Simulation summary

* BaGd2O4 (Fd-3m), (110) surface, ending in half a plane of Gd over O: r2SCAN m_loc of the uppermost Gd sites 6.69 Bohr magnetons
* C9H10CeNO12 (100) (No. 2), terminated by H over O (out of HO), H (out of HO) and 2 O: r2SCAN+rVV10 m_loc of the uppermost Ce sites 0.92 Bohr magnetons
* 2H delafossite CuCrO2 (11-20), terminated by CuCrO2 over CuCrO2: r2SCAN+U m_loc of the uppermost Cr sites 2.38 Bohr magnetons
* Ga2AlVO6 (100) (No. 15), terminated by Ga over O: r2SCAN+U m_loc of the uppermost V sites 1.45 Bohr magnetons
* Ba2LaRuO6 (001) (No. 12), terminated by half a layer of La over O: r2SCAN m_loc of the uppermost Ru sites 1.45 Bohr magnetons
* EuCuAs (0001) (No. 194), terminated by half a layer of Eu over CuAs: r2SCAN m_loc of the uppermost Eu sites 6.90 Bohr magnetons
* Sc6CoAl2 (P-62m), (10-10) surface, ending in Sc over Al: r2SCAN m_loc of the uppermost Co sites 0.93 Bohr magnetons
* VAuAl (P4/nmm), (100) surface, ending in half a plane of VAuAl over VAuAl: r2SCAN m_loc of the uppermost V sites 2.15 Bohr magnetons
* KCoP3O9 (P-6c2), (11-20) surface, ending in 2 O (out of 5 O) over half a plane of P2O4, O, P, 3 O (out of 5 O) and P: r2SCAN+U m_loc of the uppermost Co sites 2.53 Bohr magnetons
* FeSnRuO6 (100) (No. 102), terminated by 3 O over FeSnRu: r2SCAN m_loc of the uppermost Fe sites 3.55 Bohr magnetons, m_loc of the uppermost Ru sites 0.09 Bohr magnetons
* Co(C4H6N8)(N3)2 (01-1) (No. 2), terminated by HN3 over CHN3: r2SCAN+rVV10 m_loc of the uppermost Co sites 2.45 Bohr magnetons
* BaNi2(PO4)2 (01-12) (No. 148), terminated by O over Ni: r2SCAN+U m_loc of the uppermost Ni sites 1.65 Bohr magnetons
* Cu2MgV2O8 (001) (No. 14), terminated by O over Mg: r2SCAN m_loc of the uppermost Cu sites 0.62 Bohr magnetons
* InAlVF6 (0001) (No. 149), terminated by half a layer of In over 3 F: r2SCAN+U m_loc of the uppermost V sites 2.26 Bohr magnetons
* T′-Nd2CuO4 (103) (No. 139), terminated by half a layer of O over O and Nd: r2SCAN (remark: 4f moments left out) m_loc of the uppermost Cu sites 0.44 Bohr magnetons
* Cs3W2Cl9 (0001) (No. 194), terminated by Cs over 3 Cl: r2SCAN+U+rVV10 m_loc of the uppermost W sites 1.77 Bohr magnetons
* inverse spinel NiAl2O4 (100) (No. 91), terminated by half a layer of Ni2O4 over NiAl3O4: r2SCAN+U m_loc of the uppermost Ni sites 1.59 Bohr magnetons
* Na6CoSe4 (10-10) (No. 186), terminated by Na over 2 Na: r2SCAN m_loc of the uppermost Co sites 2.39 Bohr magnetons
* steedeite (NaMn2H2Si3BO11), (001) facet, terminated by H (out of NaH) over O, B, O, HO, O, O, Na (out of NaH), Si, Si and O: r2SCAN+U m_loc of the uppermost Mn sites 4.24 Bohr magnetons
* Na2Mn(NH2)4 (P21/c), (10-1) surface, ending in H over H and Mn: r2SCAN m_loc of the uppermost Mn sites 3.89 Bohr magnetons
* GdVO4 (100) (No. 141), terminated by O over GdVO2: r2SCAN m_loc of the uppermost Gd sites 6.86 Bohr magnetons
* K2NiF4-type Sr2FeO4 (110), terminated by half a layer of O over Sr2FeO2: r2SCAN m_loc of the uppermost Fe sites 2.86 Bohr magnetons
* FeAlF6 (01-12) (No. 148), terminated by F over 2 F: r2SCAN+U m_loc of the uppermost Fe sites 4.03 Bohr magnetons
* Ba2RuF8 (20-1) (No. 12), terminated by F over F and Ba: r2SCAN m_loc of the uppermost Ru sites 1.10 Bohr magnetons